Calculated properties

r²SCAN+rVV10 gives Ag2Sn3Te4 [C2/m] a minimum Ag–Te interatomic distance of 2.84 Å and a minimum Sn–Te interatomic distance of 2.99 Å.